| compound | symmetry | system | theory | remark | result |
|---|---|---|---|---|---|
| InGaZnO₄ (amorphous, quench rate = 270 K/ps) | - | O atom (bonded to 1 In and 2 Zn at 1.91 to 2.03 Å), defect-free, quenched sample 3 | DFT (r2SCAN) | such values missed their lab check; a learned potential made the glass | C_Q(¹⁷O) 4.64 MHz; asymmetry ηQ of the quadrupole coupling tensor 0.66 |
| amorphous In-Zn oxide (In:Zn = 1:2) | - | Zn atom (neighbours O at 1.96, 1.99, 2.01 and 2.09 Å; nearest metal Zn at 3.03 Å), defect-free, quenched sample 1 | r2SCAN ΔSCF | not checked against measurements; a learned potential made the glass | Zn 2p binding energy relative to the average for zinc in the defect-free film 0.08 eV |
| decomposition of adsorbed CH₃CH₂C(C)(O)CHCC to adsorbed CH₃CH₂C(C)O and adsorbed CHCC on the Ru(101̄5) surface | - | - | RPBE//rev-vdW-DF2 | - | Ea from the adsorbed reactant 0.88 eV |
| (110) face of bare molybdenum | - | ordered monolayer of the phosphonic acid C2H7O3P (R-PO(OH)2 → RPO3H* + ½ H2, R = ethyl), 3.58 molecules per nm², 1 per cell | optB88-vdW on rev-vdW-DF2 geometries | not checked against measurements | reaction energy per molecule relative to the uncoated surface and gas-phase molecules (negative = favorable) -2.92 eV |
| insertion reaction MoOCl₄ + SiCl₂ → MoO(SiCl₃)Cl₃ in the gas phase | - | - | PBE0-D3(BJ)//ωB97X-D3(BJ) | the same calculation in ωB97M-V missed its lab check on transition metals' reaction enthalpies | ΔH_rxn at 298 K -205.7 kJ mol⁻¹ |
| anatase TiO2 with 1 Sr for Ti and 1 O vacancy in 16 formula units | - | lowest arrangement found, stress-free, space group Pm, the ideal anatase cell's axes a ≤ b | PBEsol on r2SCAN+rVV10 geometries | not checked against measurements | a-axis Born effective charge averaged over the O atoms -3.09 e; site-averaged b-axis Born effective charge of oxygen -2.94 e; mean oxygen Born dynamical charge along c -2.73 e |
| α-quartz silicon(IV) oxide | - | hafnium substituting for silicon next to a vacant silicon site, charge 0 | DFT (r2SCAN) | such values missed their lab check | initial-state O 1s core-level binding energy shift relative to the pristine crystal for an atom 1.1 Å from the defect center 5.13 eV; initial-state O 1s core-level binding energy shift relative to the pristine crystal for an atom 1.6 Å from the defect center 2.56 eV; initial-state O 1s core-level binding energy shift relative to the pristine crystal for an atom 1.8 Å from the defect center 2.41 eV; initial-state O 1s core-level binding energy shift relative to the pristine crystal for an atom 1.9 Å from the defect center -1.24 eV; initial-state O 1s core-level binding energy shift relative to the pristine crystal for an atom 2.9 Å from the defect center -1.01 eV; initial-state O 1s core-level binding-energy shift relative to the perfect crystal (single atom 3.1 Å from the defect center, lower value of the 2 inequivalent sites at that distance) -0.68 eV |
| clean GaSb(110) surface | - | reaction Al (adatom) + Ga (top layer) → Al (top layer) + Ga (adatom) (an adatom's exchange into the top layer), 1.58 nm² cell | r2SCAN+rVV10 | - | ZPE correction to the reaction energy 0.00 eV |
| Si(001)-(2×1)-H surface, one C atom located just below the surface reaction site | - | reaction SiCl2(g) + H* → SiHCl2* (insertion in a surface bond) at a surface Si atom, 2.36 nm² cell | ωB97M-V//r2SCAN+rVV10 | not checked against measurements | activation energy from the adsorbed state 0.58 eV; energy of the transition state above the separated reactants 0.12 eV; activation energy of the reverse reaction 1.85 eV; overall activation energy, largest rise from any state to a later one 0.58 eV |
| gas-phase reaction P(OtBu)3 → P(OtBu)2 + OtBu | - | - | CCSD(T)//PBE0-D3(BJ) | not checked against measurements | bond dissociation enthalpy at 298 K 386.9 kJ mol⁻¹ |
| rutile TiO2 with 1 Sr for Ti and 2 Ta for Ti in 8 formula units | - | lowest arrangement found, stress-free, space group Cm, the ideal rutile cell's axes a ≤ b, single domain at 0 K and fixed strain | DFT (PBEsol) | the same calculation in r2SCAN+rVV10 missed its lab check; the cell is polar, so this may be a frozen ferroelectric's response; undoped rutile TiO2 comes out much too soft | lowest principal static dielectric constant 12.3; median eigenvalue of the static permittivity tensor εs 35.0; largest eigenvalue of the static dielectric tensor 53.0 |
| Fe grown pseudomorphically on Zn(0001) | - | - | rev-vdW-DF2 | the same calculation in r2SCAN+rVV10 missed its lab check on wetting | wetting energy per atom for monolayer 1 (relative to unstrained bulk metal, negative if wetting is favorable) 1.01 eV; incremental formation energy per atom of layer 2 vs. unstrained bulk metal 0.02 eV; incremental formation energy per atom of layer 3 vs. unstrained bulk metal 0.15 eV; change in surface free energy from the first ML at 0 K, with the metal chemical potential set to the bulk metal 2.71 J/m^2; Eb(1 ML) = (E_slab + N E_atom − EML/slab)/N 4.02 eV; overlayer-to-subsurface energy difference per atom, E_sub − E_surf, for the first ML capped by one substrate layer -0.68 eV |
| h-BN | P63/mmc | vacancy of N, at the measured lattice, charge 0, spin 1/2, about Cs symmetry, nucleus: N with 3 B at 1.44 to 1.45 Å, 4.38 Å from the atom with the most spin, mean of 2 alike | PBEsol on HSE06 geometries | - | isotropic hyperfine parameter A_iso of ¹⁴N 1.55 MHz; nitrogen-14 anisotropic hyperfine parameter (A∥ − a)/2 0.43 MHz; ¹⁴N nuclear quadrupole coupling constant 0.15 MHz; Voronoi spin population of the atom 0.009 electrons |
| [MoO(OH)₃(H₂O)](aq) + NH₂OH(aq) = [MoO(NH₂OH)(OH)₃](aq) + H₂O | - | ligand, in any protonation state: hydroxylamine | ωB97M-V/SMD//B3LYP-D4 with 12 explicit outer waters | not checked against measurements, and ωB97M-V/SMD's mean absolute error on binding constants is 1.8 log units | base-10 logarithm of the equilibrium constant at 25 °C 3.2; standard-state reaction Gibbs free energy (25 °C) -18.4 kJ mol⁻¹ |
| Sc,Ta-codoped polar orthorhombic ZrO₂ (Pca2₁) with 12.5% Sc and 12.5% Ta on the cation sites | - | stress-free, one quasi-random Zr24Sc4Ta4O64 cell, uniform polarization reversal with the polar and spacer layers swapping roles | DFT (PBEsol) | not checked against measurements; another path to the same state is lower | transition-state energy for polarization switching, relative to the initial polar state 81.4 meV per formula unit |
| gaseous MoBr(CO)2⁺ | - | triplet, cation of: bromodicarbonylmolybdenum | ωB97X-D3(BJ) | a ground state's spin is unsure | interatomic distance d(Mo-Br) 2.327 Å; centre-to-ligand Mo–C distance 2.006 Å; θ_Br-Mo-C 96 degrees; C-Mo-C bond angle 89 degrees |
| Lu,Ta-codoped polar orthorhombic ZrO₂ (Pca2₁) with 6.25% Lu and 6.25% Ta on the cation sites | - | stress-free, one quasi-random Zr28Lu2Ta2O64 cell, uniform polarization reversal through the tetragonal structure | DFT (LDA) | the same calculation in r2SCAN+rVV10 missed its lab check; probably an upper bound; real films switch at far lower fields | forward-switching intrinsic Ec, from the steepest gradient of the energy–polarization path 10.9 MV/cm; ideal coercive field from the steepest point of the switching energy profile, backward 10.9 MV/cm |
| pristine RuAl (110) facet | - | Cl atom (bonded to Ti, and to Ru of the surface; one of 4 alike) of intact adsorbed TiCl4, coverage 1.00 per nm² | r2SCAN on r2SCAN+rVV10 geometries | partly dissociated, with a bond stretched by over 18%; at best metastable, as a reacted form is lower | initial-state Bader charge of Cl (no core hole) -0.60 e; Bader charge of Cl with the core hole (hole charge included) -0.03 e; Bader electrons gained by the adsorbate upon core-hole creation (overestimates the charge transfer) 0.59; initial-state Cl 2p3/2 CLS range over like atoms (max − min) 0.30 eV |
| CH₃N(CH)CHCHN(CH₂)CH₂* -> CH₃N(C)CHCHN(CH₂)CH₂* + H* on δ-Ni₂Si(100) with Ni termination, in the b < a < c setting | - | - | harmonic transition-state theory on optB88-vdW//rev-vdW-DF2 | the same calculation in rev-vdW-DF2 missed its lab check on barriers | log10 of the forward rate constant in s⁻¹ at 200 °C 4.3; log10 of the forward rate constant in s⁻¹ at 300 °C 5.8; log10 of the forward rate constant in s⁻¹ at 400 °C 7.0; base-10 logarithm of the per-site reverse rate constant in s⁻¹ at 300 °C and unit coverages 8.6 |
| the gas-phase dissociation MoMe(CO)⁺ → Mo(CO)⁺ + CH3 | - | - | ωB97M-V//ωB97X-D3(BJ) | not checked against measurements | energy of dissociation at 0 K 2.05 eV |
| a-InGaZnO (In:Ga:Zn = 3:1:1) | - | O atom (bonded to 3 In and 1 Ga; 2.99 Å from the defect) at an O vacancy (charge +2; the missing O was bonded to 2 In and 2 Zn; nearest metals Zn at 2.2 Å, Zn at 2.7 Å, In at 2.9 Å, Ga at 3.1 Å and Ga at 3.1 Å) | DFT (r2SCAN) | such values missed their lab check; a learned potential made the glass | C_Q(¹⁷O) -2.54 MHz; asymmetry ηQ of the quadrupole coupling tensor 0.39 |
| bare tungsten(110) | - | bis(cyclopentadienyl)dimethylhafnium adsorbed on a full inhibitor layer of ethanol (bound by EtOH → C2H5O* + ½ H2; 6.7 per nm²), less one molecule per cell,, 1.48 nm² cell | optB88-vdW//r2SCAN+rVV10 | not checked against measurements; the reference layer relaxed to a lower form | E_ads of the molecule (negative = bound) -0.80 eV |
| glassy SrTiO₃ | - | reaction Sr-O + H2O → Sr-OH + H-O of one molecule with one Sr-O bond, at one 2.41 Å bond picked for a low product, with the attacked Sr bonded to 7 O, and the leaving O to 1 Ti and 3 Sr at angles of 98°, 112° and 116° to the bond | r2SCAN+rVV10 | this method missed its lab check on reaction energies; a learned potential made the glass; other bonds change too; the search is unsure in glasses with a metal; the attacked bond doesn't fully break | overall reaction energy from the free gas molecule and guest-free glass to the product (negative if downhill) -1.18 eV |
| Sn + W system (two neutral atoms in free space) | - | lowest electronic state found, the interaction energy over the bare nuclei's repulsion | scalar-relativistic r2SCAN | not checked against measurements | screening function at r = 0.9 Å 0.00753; screening function at r = 1 Å 0.00529 |